Simulation summary

compound  symmetry  case  method  remark  result
Ti2V2C3 (001)  C2/m  d_slab = 4.9 Å  HSE12s  -  theoretical band gap 0.00 eV
Sc6PTe3Se2  C2/m  -  BLYP  -  density of states within about 0.4 eV of the Fermi energy 0.506 states/eV per atom
MnNi6Zn  P4/mmm  neutral nickel vacancy (site 2 of 2), supercell size: 32 atoms  optB88-vdW  -  density of states within about 0.4 eV of the Fermi energy 1.202 states/eV per atom; spin polarization near the Fermi level -9.47 %; total spin magnetic moment of the cell 21.84 Bohr magnetons; largest atomic spin magnetic moment 3.222 Bohr magnetons
lanthanum titanium trioxide  P-1  neutral lanthanum interstitial, supercell size: 30 atoms  MS0  -  density of states within about 0.4 eV of the Fermi energy 0.284 states/eV per atom
Ni15Sn4Sb  P4/mmm  -  MS0  doubtful: it includes the strain energy of another functional's geometry  formation energy per atom -0.17 eV per atom
palmierite-type Ba3Nb2O8  -  substitutional hafnium impurity at the niobium site, site fraction 1/4  GAM  -  theoretical largest energy gap near the Fermi level 4.193 eV; theoretical energy gap between occupied and unoccupied states 0.000 eV
SrCuO6I (11-20)  P312  d_slab = 5.1 Å  hybrid DFT (HSE06)  -  theoretical band gap 2.25 eV
Ca2MgZn3  P63/mmc  Cu substituting for Mg, 1 in 6  DFT (r2SCAN)  -  substitution energy 0.08 eV
La3Ti4O12  Amm2  neutral oxygen vacancy (site 4 of 5), 38-atom supercell, elemental reference states  hybrid DFT (HSE06)  doubtful: it includes the strain energy of another functional's geometry  E_form 6.30 eV
La6Sb2AsTe3  P-1  neutral Te-on-Sb antisite, 36-atom cell  DFT (r2SCAN)  -  average outward breathing displacement of the defect's nearest neighbours 0.042 Å; maximum displacement of a host atom from its unrelaxed position 0.058 Å
SrB2S4  P2/m  substitutional oxygen impurity at the sulfur site (site 2 of 2), site fraction 1/16  DFT (r2SCAN)  -  substitution energy -2.36 eV
Sc5CN4  I4/m  (001) surface, 4.5 Å film  rev-vdW-DF2  -  electron work function 4.12 eV
SrLa3Rh8  R3m  -  hybrid DFT (HSE06)  -  density of states within about 0.4 eV of the Fermi energy 0.497 states/eV per atom
TaMo3Rh2Co2  Fmm2  -  DFT-LDA  doubtful: it includes the strain energy of another functional's geometry  enthalpy of mixing ΔH_mix from the Pmmm end members Mo2RhCo and Ta2RhCo -8.127 meV atom⁻¹
YScGa  -  (100) film, about 8 Å thick (on the ordered crystal's own axes)  SG4  -  density of states within about 0.2 eV of the Fermi energy 1.046 states/eV per atom
Cs2K4IBr5  Cmmm  -  DFT-LDA  doubtful: it includes the strain energy of another functional's geometry  enthalpy of mixing ΔH_mix from the I4/mmm end members CsK2Br3 and CsK2I3 23.95 meV atom⁻¹
Ti3Cu2  I4/mmm  (110) surface, 8.7 Å film  HSEsol  -  electron work function 4.41 eV
Sr3ZrFe2O9  P-3m1  neutral Sr vacancy (site 1 of 2), 45-atom cell, from the pure elements  r2SCAN+rVV10  doubtful: it includes the strain energy of another functional's geometry  E_form 8.82 eV
HfNb6Mo2  -  (001) film, about 9 Å thick (on the ordered crystal's own axes), with V for the outermost Nb  HSEsol+SOC  -  electron work function 3.73 eV
MgSnZn2O4  Cm  neutral zinc antisite on the tin site, 32-atom supercell, elemental reference states  DFT (PBEsol)  -  E_form -1.21 eV
YFePdSi2 (100)  I-4m2  d_slab = 5.9 Å  DFT (r2SCAN)  doubtful  density of states within about 0.2 eV of the Fermi energy 0.693 states/eV per atom
Nb3Ru5B2  P4/mbm  neutral Ru vacancy (4-fold site), 40-atom cell  hybrid DFT (HSE06)  -  density of states within about 0.4 eV of the Fermi energy 0.186 states/eV per atom
ZnHfN2  Fdd2  -  r2SCANh  -  absorption edge at α = 10 μm⁻¹ 4.520 eV; reflectance (589 nm) 18.39 %; refractive index at a wavelength of 589 nm 2.502; k (589 nm) 0.000; refractive index at a wavelength of 193 nm 2.784; k (193 nm) 1.698
Fe3Al2B2  Cmmm  -  DFT (r2SCAN)  -  magnetic moment 0.34 μ_B/atom